amorphous SiO2 with 1.4 free OH per nm², etch step (*O)SiF3 + HCl(g) → *OH + SiClF3(g) (HCl breaking the last Si-O back bond; once the site has reacted with 2 HF), at the Si that starts bonded to F at 1.56, F at 1.57, F at 1.58 and O at 1.59 Å, whose 1.59 Å bond breaks, 1.45 nm² cell | r²SCAN+rVV10 (remark: this method missed its lab check on barriers; one patch of a glass that a learned potential made; one site of one small amorphous model; the surface is metastable, as it has a lower form) | activation energy Ea with respect to the adsorbed reactant state: 1.26 eV | ΔE‡ measured from the separated reactants: 0.84 eV | transition-state energy relative to the adsorbed products: 0.80 eV | overall Ea (max. rise from any state to a later one, incl. desorption): 1.26 eV